Simulation summary

| Crystal | Symmetry | Theory | Remark | Result |
|---|---|---|---|---|
| Fe2Pd3Pt4 | C2/m | r²SCAN | - | theoretical electronic band gap E_g with SOC included 0.00 eV |
| YCoIr2Ga4 intermetallic | R-3m | r²SCAN | metallic, and in good metals electrons carry most of the heat | Pugh's ratio B/G 2.50; longitudinal wave speed c_L 4.40 km/s; shear wave velocity 2.25 km/s; mean acoustic wave velocity 2.52 km/s; Debye temperature θ_D 298 K; glass limit of κ_lat 0.78 W/(m·K) |
| Li2NaAsO4 | Pmn21 | r²SCAN | - | elastic stiffness constant C44 20.2 GPa; elastic stiffness constant C55 46.9 GPa; elastic stiffness constant C66 48.7 GPa |
| Y5InSe4 (yttrium indium selenide) | I4/m | r2SCAN+rVV10 | - | g(E_F) 0.32 per eV per atom |
| Ti4NiZn3 intermetallic | P4/mmm | r²SCAN | - | g(E_F) 0.40 per eV per atom |
| C13H10BrF3N2O2 | P-1 | r2SCAN+rVV10 shifted to the HSE06 gap | - | refractive index at 589 nm in a direction 35° from the b axis 1.51; index of refraction at 589 nm for light polarized 48° from the c-axis 1.85; real part of the refractive index at 589 nm with the electric field 42° off the a axis 2.14 |
| Al3CrO6 (aluminum chromium oxide) | Pc | r2SCAN+U | - | CBM effective mass 4.20 m_e |
| SnBa2Te2Se2 | P21/m | r2SCAN+rVV10 | - | mean Ba Bader volume 28.4 Å³; mean Sn Bader volume 21.7 Å³; mean Te Bader volume 48.8 Å³; mean Se Bader volume 35.3 Å³ |